bcc K (110) on trigonal Ge2As2Te5 (0001); r²SCAN+rVV10 (remark: this method failed a lab check: work of separation); interface separation energy: 0.71 J/m^2
tetragonal CuGaSe2 (101) on hexagonal InGaO3 (11-20); r²SCAN+rVV10; interface separation energy: 0.99 J/m^2; minimum distance across the interface d_min: 1.79 Å; interface dipole (ID): 1.00 eV
sillenite Bi12SiO20 (110) on tetragonal AlGaAs2 (112) [zincblende (110)]; r²SCAN+rVV10; interface separation energy: 0.68 J/m^2; minimum distance across the interface d_min: 1.78 Å; interface dipole (ID): -1.39 eV
hexagonal TaSi2 (10-10) on tetragonal InGaP2 (100) [zincblende (110)]; r²SCAN+rVV10 (remark: this method failed a lab check: work of separation); interface separation energy: 1.88 J/m^2
P21/m Zn3Mo2O9(001) on P6/mmm Li3N(10-10); r²SCAN+rVV10; interface separation energy: 1.64 J/m^2; minimum distance across the interface d_min: 1.84 Å; interface dipole (ID): 1.40 eV
orthorhombic W2C (101) on fcc Pt (110); r²SCAN+rVV10; interface separation energy: 5.47 J/m^2; minimum distance across the interface d_min: 2.15 Å; ΔΦ (W2C relative to Pt): -1.19 eV
cubic LaN (100) on cubic GaAs (100); r²SCAN+rVV10; interface separation energy: 1.48 J/m^2; minimum distance across the interface d_min: 1.99 Å
P63/mmc Cr2AlC(0001) on Pm-3m NbRh3(111); r²SCAN+rVV10; interface separation energy: 5.97 J/m^2; minimum distance across the interface d_min: 2.59 Å; ΔΦ (Cr2AlC relative to NbRh3): -0.24 eV
anti-Ruddlesden-Popper Ca4P2O (001) on CaFe2O4-type SrIn2O4 (001); r²SCAN+rVV10; interface separation energy: 1.17 J/m^2; minimum distance across the interface d_min: 2.26 Å; interface dipole (ID): 0.23 eV
tetragonal SrMoO4 (112) on cubic SnTe (111); r²SCAN+rVV10; interface separation energy: 0.33 J/m^2; minimum distance across the interface d_min: 2.35 Å; interface dipole (ID): -0.22 eV
c-BN (100) on orthorhombic K2PtS2 (001); r²SCAN+rVV10; interface separation energy: 0.80 J/m^2; minimum distance across the interface d_min: 2.17 Å; interface dipole (ID): 4.15 eV
Fe(110) on AlN(10−10) (wurtzite structure); r²SCAN+rVV10 (remark: this method failed its lab check); work of interfacial separation per unit area: 2.75 J/m^2; work of adhesion (capped at twice the metal surface energy): 2.75 J/m^2; contact angle θ: 92 degrees; vs lab value: Fe on AlN: work of adhesion = 0.624 J/m² (1873 K, liquid metal, contact angle)
tetragonal AgInS2 (110) on hexagonal WS2 (0001); r²SCAN+rVV10; interface separation energy: 0.24 J/m^2; minimum distance across the interface d_min: 3.12 Å; interface dipole (ID): 0.10 eV
cubic LuPd (100) on C15 HfMo2 (100); r²SCAN+rVV10; interface separation energy: 3.65 J/m^2; minimum distance across the interface d_min: 2.55 Å; ΔΦ (LuPd relative to HfMo2): 0.84 eV
Cu (111) on a TaN-ended Ta2N (10−11) substrate; r²SCAN+rVV10; work of interfacial separation per unit area: 2.57 J/m^2; work of adhesion (capped at twice the metal surface energy): 2.57 J/m^2; contact angle θ: 67 degrees; equilibrium interface separation d_eq: 1.98 Å
Sn (100) on a MgSiN2 (100) substrate; r²SCAN+rVV10 (remark: this method failed its lab check); work of interfacial separation per unit area: 1.21 J/m^2; work of adhesion (capped at twice the metal surface energy): 1.19 J/m^2; contact angle θ: 0 degrees
cubic ZrRh3 (100) on cubic CoSi (100); r²SCAN+rVV10; interface separation energy: 4.25 J/m^2; minimum distance across the interface d_min: 2.23 Å; ΔΦ (ZrRh3 relative to CoSi): 0.18 eV
NiAl (110) on a MgF2 (100) substrate; r²SCAN+rVV10 (remark: this method failed a lab check: a work of adhesion's change between two substrates); work of interfacial separation per unit area: 0.33 J/m^2; work of adhesion (capped at twice the metal surface energy): 0.33 J/m^2; contact angle θ: 146 degrees
rutile IrO2 (110) on orthorhombic SrN6 (011); r²SCAN+rVV10 (remark: this method failed a lab check: work of separation); interface separation energy: 1.66 J/m^2
rhombohedral InGaZnO4 (11-20) on tetragonal BaTe3 (100); r²SCAN+rVV10; interface separation energy: 0.66 J/m^2; minimum distance across the interface d_min: 2.46 Å; interface dipole (ID): -0.57 eV
Fm-3m NiO(100) on Fm-3m PbS(100); r²SCAN+rVV10; interface separation energy: 0.94 J/m^2; minimum distance across the interface d_min: 2.67 Å; interface dipole (ID): 0.73 eV
cubic CdS (110) on chalcopyrite CuAlTe2 (110), lattice match 4; r²SCAN+rVV10; interface separation work (W_sep): 0.37 J/m^2; closest atomic contact across the interface: 2.27 Å; interfacial dipole step Δ_dip: 0.10 eV
hexagonal Hf3Al3C5 (0001) on orthorhombic CuTe (001); r²SCAN+rVV10; interface separation energy: 1.48 J/m^2; minimum distance across the interface d_min: 2.74 Å; ΔΦ (Hf3Al3C5 relative to CuTe): -1.45 eV
F-43m GaAs(110) on Pnma YScO3(001); r²SCAN+rVV10; interface separation energy: 1.45 J/m^2; minimum distance across the interface d_min: 1.93 Å; interface dipole (ID): 1.09 eV